When the Y<sub>5</sub>Ge<sub>4</sub>(100) surface in #64 is calculated with r2SCAN, the E<sub>vac</sub> − E<sub>F</sub> is 4.58 eV.
When ordered Ga<sub>0.25</sub>Al<sub>0.75</sub>As in #215 is calculated with r2SCAN, the E<sub>form</sub> is -0.58 eV per atom.
When SrB<sub>2</sub>O<sub>4</sub> in #60 is calculated with r2SCAN, the density ρ is 3.34 g/cm^3, the decomposition energy ΔE<sub>d</sub> (compound minus competing phases) is 7 meV atom⁻¹ and the cohesion energy is 6.56 eV per atom.
We ran r2SCAN on BaLaZr<sub>3</sub>Ru<sub>2</sub>SnS in #129 and found that its E<sub>form</sub> is -1.06 eV per atom.
When Ti4SiC3 in P63/mmc is calculated with r2SCAN, the density ρ is 4.59 g/cm^3, the decomposition energy ΔE<sub>d</sub> (compound minus competing phases) is -2 meV atom⁻¹, the cohesion energy is 6.72 eV per atom and the density of states at the Fermi energy is 0.35 per eV per atom. In experiments on it, the density is 4.59 g/cm³ (theoretical density from lattice parameters).
When ordered Sn<sub>0.25</sub>Ge<sub>0.75</sub>O<sub>2</sub> in #65 is calculated with HSE06, the calculated bandgap is 3.27 eV.
When ScTiN in #166 is calculated with r2SCAN (remark: the magnetic order is undecided), the total magnetic moment per atom is 0.06 μB per atom.
When Ca<sub>2</sub>Mg<sub>2</sub>Ta<sub>2</sub>O<sub>9</sub> in #165 is calculated with HSE06, the total magnetic moment per atom is 0.00 μB per atom.
When Cs<sub>2</sub>GeTe<sub>3</sub> in #12 is calculated with HSE06, the total magnetic moment per atom is 0.00 μB per atom.
When the Cs<sub>2</sub>Cu<sub>7</sub>Sb<sub>2</sub>(0001) surface in #150 is calculated with r2SCAN+rVV10, the surface energy γ is 0.16 J/m^2.
We ran r2SCAN on Fe<sub>2</sub>Ni<sub>13</sub>Te in #123 and found that its E<sub>form</sub> is -0.01 eV per atom.
When PrHSe in #194 is calculated with HSE06 (remark: 4f levels left out), the calculated bandgap is 2.70 eV.
When the Sr<sub>2</sub>Ca<sub>3</sub>LaCu<sub>2</sub>Zn<sub>4</sub>Si<sub>6</sub>(13-2) surface in #12 is calculated with r2SCAN, the E<sub>vac</sub> − E<sub>F</sub> is 3.54 eV.
We ran r2SCAN+rVV10 on a neutral Ag vacancy in Ag3VSe4 in P-43m and found that its net moment change per monovacancy (ΔM<sub>vac</sub>) is 0.00 μ_B.
When Mo<sub>4</sub>SiB<sub>2</sub> in #65 is calculated with r2SCAN, the density ρ is 8.53 g/cm^3, the decomposition energy ΔE<sub>d</sub> (compound minus competing phases) is 126 meV atom⁻¹, the cohesion energy is 5.99 eV per atom and the density of states at the Fermi energy is 0.55 per eV per atom.
When fergusonite LuNbO4 in C2/c is calculated with DD-RSH-CAM with spin-orbit coupling, the calculated bandgap is 6.30 eV.